{"compound": "the transition state of the gas-phase ligand exchange SnCl4 + Si2H6 → SnHCl3 + SiH3SiH2Cl", "system": "singlet path", "method": "ωB97X-D3(BJ)", "Si···Cl separation in the nascent bond [angstrom]": 2.43, "BO_Mayer(Si–Cl) of the forming bond": 0.55}
{"compound": "Σ31 (51-60) twin boundary in WC-type TaN", "method": "DFT (r2SCAN)", "remark": "not checked against measurements; a lower structure may exist", "σGB (grain boundary energy) [J m⁻²]": 2.550, "grain-boundary free volume per unit area [angstrom]": 0.38}
{"compound": "bare (-111)-oriented monoclinic HfO2 surface", "system": "ordered monolayer of the thiol C12H26S (R-SH → RS* + H*, R = dodecyl, H* on a surface anion), 2.29 molecules per nm², 1 per cell", "method": "rev-vdW-DF2", "gauche defect count of the molecular tails [per cell]": 0, "avg. no. of bonds to substrate [per molecule]": 2, "average S–Hf bond length (molecule–surface) [angstrom]": 2.74}
{"compound": "clean GaAs(110)", "system": "Mo atom (in ClMoO2; bonded to 2 O and Cl, and to As of the surface) of the adsorbed product of the step MoO2Cl2 → MoO2Cl* + Cl*, coverage 0.74 per nm²", "method": "PBEsol ΔSCF on r2SCAN+rVV10 geometries", "remark": "its lab check passed, but had no case like this; its calibration, in a metal, may not carry over; the product may have lower forms; less sure, as electrons probably drifted into a level that the hole pulls down; functionals disagree widely; less sure for a transition metal in a compound", "molybdenum 3d5/2 ionisation energy referred to the adsorbate-free surface's vacuum level after calibration against a single measured line [eV]": 235.30}
{"compound": "third intermediate in the aqueous cleavage of the Si-O bond of Si(OSiH3)(OH)F-OSiH3 (a cluster model of SiO2) by water (helped by H3PO4)", "system": "3 further explicit waters, etchant at 1 mol/L, associative path; at this point: adduct", "method": "B3LYP-D4/C-PCM", "Si(central)–O(leaving) bond length [angstrom]": 1.913}
{"compound": "amorphous InGaZnO4 (cooled at 3 K/ps)", "system": "In atom (bonded to 6 O at 2.13 to 2.33 Å), defect-free, quenched sample 8", "method": "HSE06 on r2SCAN geometries", "remark": "such values missed their lab check, which had only other elements; a learned potential made the glass", "¹¹⁵In C_Q [MHz]": -153}
{"compound": "methyl-terminated OSG (SiCOH) with Me/Si ≈ 0.33 (Si30C10O55H30 cell)", "system": "reaction Si-O + NH3 → Si-NH2 + H-O of one molecule with one Si-O bond, at one 1.63 Å bond picked for a low product, with the attacked Si bonded to 3 O and 1 C, and the leaving O to 2 Si at an angle of 151° to the bond, at the transition state", "method": "r2SCAN+rVV10", "remark": "the glass is a bond-switching model", "net Bader charge of the silicon atom under attack [e]": 3.10, "QTAIM charge of the leaving O atom [e]": -1.55, "QTAIM charge of the molecule's N atom [e]": -1.53, "Bader charge of the transferred hydrogen [e]": 0.57}
{"compound": "gas-phase reaction TaF5 → TaF4 + F", "method": "PBE0-D3(BJ)", "enthalpy of reaction at 298 K [kJ mol⁻¹]": 565.1, "ΔrS(298 K, 1 bar) [J/(mol K)]": 149}
{"compound": "decomposition of the BN adsorbate to B and N adatoms on mixed Al/Sc-terminated Al3Sc(111)", "method": "rev-vdW-DF2", "remark": "not checked against measurements; the surface itself rearranges; an adsorbed atom has sunk below the surface", "ΔrE for separately adsorbed species [eV]": 0.47}
{"compound": "H-terminated Si(100)-(2×1) (one H per dimer atom)", "system": "C atom (in C7H10Ru; bonded to 3 C and Ru) of the adsorbed product of the step Si-H* + Ru(EtCp)(dmpd) → Si-Ru(EtCp)* + Hdmpd (dmpd = 2,4-dimethylpentadienyl), coverage 0.85 per nm²", "method": "PBEsol ΔSCF on r2SCAN+rVV10 geometries", "remark": "its lab check passed, but had no case like this; the product may have lower forms; less sure, as electrons probably drifted into a level that the hole pulls down", "carbon 1s ionisation energy referred to the adsorbate-free surface's vacuum level after calibration against a single measured line [eV]": 289.84}
{"compound": "quartz (silicon dioxide)", "space_group": "P3221, no. 154", "system": "vacancy on the silicon sublattice, net spin 1 μB at charge -3 and 0 μB at charge -4, in a metastable form at charge -4", "method": "hybrid DFT (HSE06)", "remark": "an unsure charge correction; one vibration describes it poorly; such barriers missed their lab check, and real ones can be far lower", "classical electron-capture energy barrier from the crossing of the configuration-coordinate curves, initial charge -3 [eV]": 0.01, "electron capture barrier from Marcus theory (initial charge state -3) [eV]": 0.07}
{"compound": "β-silicon nitride", "space_group": "P63/m, no. 176", "system": "silver substituting for silicon, net spin 1 μB at charge -2 and 0 μB at charge -3", "method": "hybrid DFT (HSE06)", "remark": "such energies were too low in their lab check", "photon energy of vertical emission on electron capture at charge -2, if radiative [eV]": 1.92, "vertical optical ionization energy, electron to the conduction band, initial charge state -3 [eV]": 3.24, "vertical emission energy for radiative hole capture at charge state -3 [eV]": 2.53, "vertical absorption energy for exciting a valence band electron to the defect at charge -2 [eV]": 3.85}
{"compound": "amorphous Al2O3 with 7.2 OH per nm²", "system": "tricarbonyl(trimethylenemethane)ruthenium adsorbed on a full inhibitor layer of bis(dimethylamino)dimethylsilane (bound by SiMe2(NMe2)2 + H* → SiC4H12N* + C2H7N; 1.8 per nm²), 1.11 nm² cell", "method": "r2SCAN+rVV10", "remark": "not checked against measurements; one patch of a glass that a learned potential made; the slab has a lower form", "molecular E_ads, negative for exothermic adsorption [eV]": -0.55}
{"compound": "clean TiN(100)", "system": "reaction BuSH → SH* + C4H9* (BuSH = butanethiol), 1.16 nm² cell, gas at 10 Pa", "method": "transition-state theory on r2SCAN+rVV10", "remark": "this method missed its lab check on sticking probabilities; the product can fall back, so it assumes a further step that takes 1 s; with estimated vibrations", "log10 of the site-normalised net rate (s⁻¹) at 150 °C, parallel reactions not considered": 1.0, "log10 of the site-normalised net rate (s⁻¹) at 250 °C, parallel reactions not considered": 0.8, "log10 of the site-normalised net rate (s⁻¹) at 350 °C, parallel reactions not considered": -0.6, "log10 of the site-normalised net rate (s⁻¹) at 450 °C, parallel reactions not considered": -2.3}
{"compound": "isolated neutral Ne–As diatomic system", "system": "lowest electronic state found, spin-unrestricted", "method": "scalar-relativistic r2SCAN", "difference between the numbers of majority- and minority-spin electrons at 2.8 Å": 3, "difference between the numbers of majority- and minority-spin electrons at 3 Å": 3, "difference between the numbers of majority- and minority-spin electrons at 3.25 Å": 3}
{"compound": "amorphous form of In2O3", "system": "In atom (neighbours O at 2.11, 2.12, 2.12, 2.14 and 2.33 Å; nearest metal In at 3.19 Å; 3.94 Å from the defect) at an O vacancy holding one H (charge 0; as H on metal; the missing O was bonded to 3 In; nearest metals In at 2.1 Å, In at 2.5 Å, In at 2.5 Å, In at 3.3 Å and In at 3.6 Å)", "method": "HSE06 on r2SCAN geometries", "remark": "a learned potential made the glass; it may ionize in a larger cell; this form is never the stable one in HSE06", "s-channel spin population in the atom's projector augmented-wave sphere [electrons]": 0.003, "on-site p spin magnetisation within the PAW radius [electrons]": 0.003, "atomic d spin population ρd within the PAW radius [electrons]": 0.005}
{"compound": "isolated neutral N–Ba diatomic system", "system": "lowest electronic state found, classical scattering by the repulsive part of the potential, by centre-of-mass energy", "method": "scalar-relativistic MP2", "remark": "not checked against measurements", "diffusion cross-section Q⁽¹⁾ at E = 100 eV [Å²]": 3.09, "diffusion cross-section Q⁽¹⁾ at E = 300 eV [Å²]": 1.84, "diffusion cross-section Q⁽¹⁾ at E = 1000 eV [Å²]": 0.875}
{"compound": "wurtzite GaN with Sr on 4.17% of the cation sites and Zr on 4.17% of the cation sites", "system": "stress-free, one quasi-random Ga44Sr2Zr2N48 cell", "method": "r2SCAN+rVV10", "remark": "not checked against measurements", "longitudinal bulk acoustic wave velocity along the c axis, open circuit [km/s]": 7.59}
{"compound": "β-gallia", "system": "chromium substituting for gallium, octahedral Ga site, neutral, 3 unpaired electrons, 1e20 defects/cm³", "method": "r2SCAN + T-matrix and Boltzmann transport", "remark": "this method missed its lab check; leaves out scattering by the defect's spin or reorientation; the longest shear waves are probably too slow", "mean phonon-defect scattering rate τ⁻¹ at 1 THz from the mass perturbation VM alone [ns⁻¹]": 0.0051}
{"compound": "amorphous Nb2O5 network", "system": "one Ar atom, at one cell's bottleneck, in a ring of 6 Nb and 6 O atoms, centred 2.04 Å from the nearest atom of the undisturbed glass, closest contact Ar to O 2.71 Å", "method": "r2SCAN on r2SCAN+rVV10 geometries", "remark": "not checked against measurements; a learned potential made the glass; bonds of the glass change", "gas permeation barrier, taken as the maximum insertion energy along the easiest path through the glass with respect to the free gas [eV]": 1.13, "activation energy for diffusion, from the most stable site to the top of the easiest path through the glass [eV]": 1.17}
{"compound": "SiH2OC(CH3)(CHC(CH3)(O)) adsorbed on Ru/Si-terminated CsCl-type RuSi(110)", "method": "rev-vdW-DF2", "shortest C–Ru bond length between adsorbate and surface [angstrom]": 2.26, "shortest C–Si bond length between adsorbate and surface [angstrom]": 2.42, "shortest O–Si bond length between adsorbate and surface [angstrom]": 1.70, "shortest Si–Ru bond length between adsorbate and surface [angstrom]": 2.35, "shortest bond between an Si atom of the adsorbate and an Si atom of the surface [angstrom]": 2.81, "shortest H–Ru bond length between adsorbate and surface [angstrom]": 1.72}
{"compound": "rutile germanium oxide", "space_group": "P42/mnm, no. 136", "system": "hydrogen–vacancy defect pair (H_i–V_Ge), in its lowest form at each charge", "method": "hybrid DFT (HSE06)", "remark": "the supercell may bias an open shell's anisotropy; not checked against measurements", "lowest of the three principal elastic dipole components, charge -2, Fermi level pinned to the VBM (positive = lattice dilation) [eV]": 1.1, "intermediate principal double-force moment of the defect (elastic dipole, positive = expansive), charge -2, Fermi level at the top of the valence band [eV]": 9.8, "P1 in the -2 charge state for EF = Ev (elastic dipole principal values ordered P1 ≥ P2 ≥ P3, positive for dilatation of the crystal) [eV]": 13.4}
{"compound": "gas-phase reaction MoF2(OH)3 → MoF(OH)3 + F", "method": "a collision-limit estimate on PBE0-D3(BJ)", "remark": "not checked against measurements", "log10 of an upper bound on the high-pressure rate constant in s⁻¹ at 200 °C": -29.6, "log10 of an upper bound on the high-pressure rate constant in s⁻¹ at 300 °C": -21.4, "log10 of an upper bound on the high-pressure rate constant in s⁻¹ at 400 °C": -15.7}
{"compound": "CH3C(CH2)(O)C(CH2)CH2(ads) → CH3C(CH2)(O)C(CH)CH2(ads) + H(ads) on the Ru(10-11) surface", "method": "r2SCAN+rVV10//rev-vdW-DF2", "remark": "not checked against measurements", "ΔrE for separately adsorbed species [eV]": -0.35}